Simulation summary

[harmonic transition-state theory on RPBE//rev-vdW-DF2] elementary step I2* → 2 I* on Al3Sc(111) with mixed Al/Sc termination (remark: no saddle, as the path falls straight to the products; a reactant or product has no intact minimum): base-10 logarithm of the per-site reverse rate constant in s⁻¹ at 300 °C and unit coverages = -4.1
[harmonic transition-state theory on r2SCAN+rVV10//rev-vdW-DF2] N2* → 2 N* on NH-precovered Ru(0001) (9.8 NH/nm²), simulation cell of 1.02 nm² in the surface plane (remark: the same calculation in rev-vdW-DF2 missed its lab check on clean surfaces' barriers; the barrier may be too high, as the path starts above the reactants' lowest state; the layer rearranges into a higher form than its reference, and a lower one may exist): base-10 logarithm of the per-site reverse rate constant in s⁻¹ at 300 °C and unit coverages = -5.6, log10(s_r) at 300 °C, with s_r the reactive sticking coefficient without blocking by the layer = -20.9
[harmonic transition-state theory on r2SCAN+rVV10//rev-vdW-DF2] SiI2_ads → SiI_ads + I_ads on silicon-terminated tetragonal WSi2(112) (remark: the same calculation in rev-vdW-DF2 missed its lab check on barriers; the saddle is mainly another motion than the bond's breaking): base-10 logarithm of the per-site reverse rate constant in s⁻¹ at 300 °C and unit coverages = 8.1, log10 of the fraction of gas-phase collisions with the surface that lead to reaction at 300 °C = 0.0
[harmonic transition-state theory on RPBE//rev-vdW-DF2] Mo(NH2)I3* → MoI3* + NH2* on the Mo/N-terminated β-Mo2N(001) surface (remark: the program warned about an electronic state; further bonds break past the saddle): base-10 logarithm of the per-site reverse rate constant in s⁻¹ at 300 °C and unit coverages = 10.5
[harmonic transition-state theory on optB88-vdW//rev-vdW-DF2] HCOOH* + F* → HCOO* + HF* on Ir(211) (remark: the same calculation in rev-vdW-DF2 missed its lab check on barriers; a lower minimum than the products' lies just after the saddle; the saddle is mainly another motion than the bond's breaking): base-10 logarithm of the per-site reverse rate constant in s⁻¹ at 300 °C and unit coverages = 8.2
[harmonic transition-state theory on optB88-vdW//rev-vdW-DF2] *Ti(N(CH3)2)2Cl2 + *AlH2 → *Ti(N(CH3)2)2Cl + *AlH2Cl on γ-TiAl(110) (Al-terminated) (remark: the same calculation in rev-vdW-DF2 missed its lab check on barriers; a bond is so stretched that an adsorbate may be little more than its pieces): base-10 logarithm of the per-site reverse rate constant in s⁻¹ at 300 °C and unit coverages = 4.8
[harmonic transition-state theory on r2SCAN+rVV10//rev-vdW-DF2] formation of C5H5* and SiI2* from cyclo[CH(SiI2)CHCHCHCH]* on silicon-terminated TiSi(210) (axis convention b < c < a) (remark: the same calculation in rev-vdW-DF2 missed its lab check on barriers; a bond is so stretched that an adsorbate may be little more than its pieces; close to its periodic image, so may depend on the cell's size; the saddle is mainly another motion than the bond's breaking; further bonds break past the saddle): base-10 logarithm of the per-site reverse rate constant in s⁻¹ at 300 °C and unit coverages = 7.2
[harmonic transition-state theory on r2SCAN+rVV10//rev-vdW-DF2] reaction RhO(Cp)* → Rh(Cp)* + O* on Rh(211) (remark: the same calculation in rev-vdW-DF2 missed its lab check on barriers; the barrier may be far too high, as the path may not begin at the reactant's lowest pose; the slab's lower magnetic state isn't used): base-10 logarithm of the per-site reverse rate constant in s⁻¹ at 300 °C and unit coverages = 7.9
[harmonic transition-state theory on RPBE//rev-vdW-DF2] reaction TiCl4* + SiH3* → TiCl3* + SiH3Cl* on Si-terminated C49-TiSi2(021) (axes a < c < b) (remark: the surface itself rearranges; DFT didn't follow the whole path): base-10 logarithm of the per-site reverse rate constant in s⁻¹ at 300 °C and unit coverages = 7.1
[harmonic transition-state theory on rev-vdW-DF2] dissociation of adsorbed SiBrI into SiI* and Br* on Si-terminated NbSi2(10-12) (remark: this method missed its lab check on barriers; a pose with a barely broken bond is lower): base-10 logarithm of the per-site reverse rate constant in s⁻¹ at 300 °C and unit coverages = 3.4
[harmonic transition-state theory on RPBE//rev-vdW-DF2] the reaction Mo((CH3)3CN)* → Mo* + (CH3)3CN* on Mo(110) precovered with 10.7 O per nm², 1.12 nm² cell (remark: the layer has a lower arrangement that the search missed; the layer rearranges into a higher form than its reference, and a lower one may exist; no saddle, and the path may rise further): base-10 logarithm of the per-site reverse rate constant in s⁻¹ at 300 °C and unit coverages = 3.3
[harmonic transition-state theory on r2SCAN+rVV10//rev-vdW-DF2] the reaction MoO2Br* → MoO2* + Br* on Si-terminated hexagonal MoSi2(10-11) (remark: the same calculation in rev-vdW-DF2 missed its lab check on barriers; the surface itself rearranges): base-10 logarithm of the per-site reverse rate constant in s⁻¹ at 300 °C and unit coverages = 6.5
[harmonic transition-state theory on r2SCAN+rVV10//rev-vdW-DF2] the reaction SiCl3I* → SiCl2I* + Cl* on Ni-terminated δ-Ni2Si(100) (axes b < a < c) (remark: the same calculation in rev-vdW-DF2 missed its lab check on barriers; a bond is so stretched that an adsorbate may be little more than its pieces; the saddle is mainly another motion than the bond's breaking): base-10 logarithm of the per-site reverse rate constant in s⁻¹ at 300 °C and unit coverages = -4.0
[harmonic transition-state theory on optB88-vdW//rev-vdW-DF2] COH* dissociation into OH* and C* on the Si-terminated TaSi2(10-12) surface (remark: the same calculation in rev-vdW-DF2 missed its lab check on barriers; the surface itself rearranges): base-10 logarithm of the per-site reverse rate constant in s⁻¹ at 300 °C and unit coverages = -1.6
[harmonic transition-state theory on RPBE//rev-vdW-DF2] the reaction Co(PF3)4* → Co(PF3)3* + PF3* on Si-terminated CoSi2(111) (remark: the saddle is mainly another motion than the bond's breaking): base-10 logarithm of the per-site reverse rate constant in s⁻¹ at 300 °C and unit coverages = -9.4
[harmonic transition-state theory on rev-vdW-DF2] the reaction CH2C(C)CH2* → CH2CCH2* + C* on Al-terminated θ-CuAl2(001) (remark: this method missed its lab check on barriers; the saddle has no imaginary mode on a rigid slab; a much lower path may exist): base-10 logarithm of the per-site reverse rate constant in s⁻¹ at 300 °C and unit coverages = 2.6
[harmonic transition-state theory on optB88-vdW//rev-vdW-DF2] step in which surface-bound Al(CH3CH(CH2)CH3)2 and RhF6 react to leave Al(CH3CH(CH2)CH3)2F and RhF5 bound to the (110) face of RhAl terminated by aluminum and rhodium (remark: the same calculation in rev-vdW-DF2 missed its lab check on barriers; further bonds break past the saddle): base-10 logarithm of the per-site reverse rate constant in s⁻¹ at 300 °C and unit coverages = -23.0
[harmonic transition-state theory on optB88-vdW//rev-vdW-DF2] *AlH2(CH3) → *AlH(CH3) + *H on the Al/Ni-terminated NiAl(110) facet (remark: the same calculation in rev-vdW-DF2 missed its lab check on barriers): base-10 logarithm of the per-site reverse rate constant in s⁻¹ at 300 °C and unit coverages = 11.1, log10 of the fraction of gas-phase collisions with the surface that lead to reaction at 300 °C = 0.0
[harmonic transition-state theory on rev-vdW-DF2] Al(CH3)Cl2(ads) → AlCl2(ads) + CH3(ads) on W(110) (remark: this method missed its lab check on barriers; a pose with a barely broken bond is lower; no saddle, as the path falls straight to the products): base-10 logarithm of the per-site reverse rate constant in s⁻¹ at 300 °C and unit coverages = 9.2
[harmonic transition-state theory on RPBE//rev-vdW-DF2] *SiF2N(CH3)2 → *SiFN(CH3)2 + *F on the Ni/Si-terminated NiSi(111) facet (remark: the surface itself rearranges; no saddle, as the path falls straight to the products): base-10 logarithm of the per-site reverse rate constant in s⁻¹ at 300 °C and unit coverages = 8.0
[harmonic transition-state theory on rev-vdW-DF2] surface reaction CNH2(ads) → CNH(ads) + H(ads) on ScSi(010) with mixed Sc/Si termination (c < a < b) (remark: this method missed its lab check on barriers): base-10 logarithm of the per-site reverse rate constant in s⁻¹ at 300 °C and unit coverages = -0.3
[harmonic transition-state theory on RPBE//rev-vdW-DF2] reaction Pt(MeCp)(CH3)3* → Pt(CH3)3* + (MeCp)* on Pt(111): base-10 logarithm of the per-site reverse rate constant in s⁻¹ at 300 °C and unit coverages = -6.6, log10 of the fraction of gas-phase collisions with the surface that lead to reaction at 300 °C = -13.6
[harmonic transition-state theory on optB88-vdW//rev-vdW-DF2] the reaction Al(CH3)* + H* → Al* + CH4* on Al-terminated Al3Ta(110) (remark: the same calculation in rev-vdW-DF2 missed its lab check on barriers): base-10 logarithm of the per-site reverse rate constant in s⁻¹ at 300 °C and unit coverages = -5.8
[harmonic transition-state theory on RPBE//rev-vdW-DF2] dissociation of adsorbed CH2CCH2 into adsorbed CH2CCH and H on Cu(111): base-10 logarithm of the per-site reverse rate constant in s⁻¹ at 300 °C and unit coverages = 5.0, log10 of the fraction of gas-phase collisions with the surface that lead to reaction at 300 °C = -15.9
[harmonic transition-state theory on RPBE//rev-vdW-DF2] Co(TMEDA)Cl2* conversion to Co(TMEDA)Cl* by reaction with AlI2* (by-product AlClI2*) on the Al/Co-terminated CoAl(110) slab, tmeda: tetramethylethylenediamine (remark: an adsorbate has partly split; the barrier may be far too high, as the path may not begin at the reactant's lowest pose; further bonds break past the saddle): base-10 logarithm of the per-site reverse rate constant in s⁻¹ at 300 °C and unit coverages = -6.8
[harmonic transition-state theory on RPBE//rev-vdW-DF2] SiCl3OH* dissociation to SiCl3* + OH* on Mo5Si3(110)-Si (remark: the saddle is mainly another motion than the bond's breaking): base-10 logarithm of the per-site reverse rate constant in s⁻¹ at 300 °C and unit coverages = 4.0, log10 of the fraction of gas-phase collisions with the surface that lead to reaction at 300 °C = -14.3
[harmonic transition-state theory on r2SCAN+rVV10//rev-vdW-DF2] the reaction H2O* + I* → HI* + OH* on Si-terminated MnP-type RhSi(011) (axes b < a < c) (remark: the same calculation in rev-vdW-DF2 missed its lab check on barriers; the saddle is mainly another motion than the bond's breaking): base-10 logarithm of the per-site reverse rate constant in s⁻¹ at 300 °C and unit coverages = 11.0
[harmonic transition-state theory on RPBE//rev-vdW-DF2] HCl_ads + O_ads → OH_ads + Cl_ads on silicon-terminated PtSi(011) (indexed with b < a < c) (remark: no saddle, as the path falls straight to the products): base-10 logarithm of the per-site reverse rate constant in s⁻¹ at 300 °C and unit coverages = -6.7
[harmonic transition-state theory on RPBE//rev-vdW-DF2] the reaction Ir(CH2CHCH2)3* + H* → Ir(CH2CHCH2)2* + CH3CHCH2* on Al/Ir-terminated IrAl(110) (remark: a bond is so stretched that an adsorbate may be little more than its pieces; only an estimate, as no saddle converged): base-10 logarithm of the per-site reverse rate constant in s⁻¹ at 300 °C and unit coverages = -10.6
[harmonic transition-state theory on optB88-vdW//rev-vdW-DF2] Ti(CH3CH(CH2)CH3)Br3* → TiBr3* + CH3CH(CH2)CH3* on the Al-terminated Al3Ti(110) surface (remark: the same calculation in rev-vdW-DF2 missed its lab check on barriers; the program warned about an electronic state): base-10 logarithm of the per-site reverse rate constant in s⁻¹ at 300 °C and unit coverages = 8.9
[harmonic transition-state theory on RPBE//rev-vdW-DF2] *SiCl3CH3 → *SiCl2CH3 + *Cl on the Co/Si-terminated CoSi(100) facet (remark: DFT didn't follow the whole path): base-10 logarithm of the per-site reverse rate constant in s⁻¹ at 300 °C and unit coverages = 1.5, log10 of the fraction of gas-phase collisions with the surface that lead to reaction at 300 °C = -11.3
[harmonic transition-state theory on RPBE//rev-vdW-DF2] cyclo[CH2CH2CH2CHCH]* → cyclo[CH2CH2CHCHCH]* + H* on Co(0001): base-10 logarithm of the per-site reverse rate constant in s⁻¹ at 300 °C and unit coverages = 8.8, log10 of the fraction of gas-phase collisions with the surface that lead to reaction at 300 °C = -10.9